Simulation summary

According to PBEsol ΔSCF on r²SCAN+rVV10 geometries, an N atom (in C12H33HfN4; bonded to 2 C and Hf; one of 3 alike) of reacted Hf(NEtMe)4 (turned into C12H33HfN4 (with H from the slab, on O)) on (0001) face of low quartz (α-SiO2), terminated by geminal silanols at 9.7 per nm² (θ = 0.70 nm⁻²) (remark: its lab check passed, but had no case like this; other products may be lower) has a BE(N 1s) relative to E_vac of the surface prior to adsorption (single-line experimental calibration) of 402.81 eV.

According to HSE06 ΔSCF on r²SCAN+rVV10 geometries, a surface N atom (bonded to 2 H and Si, and to Mg of the adsorbate; 0.8 Å below the adsorbate-free surface's top heavy atom; one of 2 alike) beside intact adsorbed MgCp2 on amorphous Si3N4 with 4.3 NH2 and 4.3 NH per nm² (coverage 0.86 per nm²) (remark: its lab check passed, but had no case like this; one small patch, and a learned potential made the glass; the surface is metastable, as it has a lower form; partly dissociated, with a bond stretched by over 18%) has a BE(N 1s) relative to E_vac of the surface prior to adsorption (single-line experimental calibration) of 402.60 eV and a nitrogen 1s core-electron binding energy shift (ΔCEBE) from the same level in the substrate of 1.53 eV.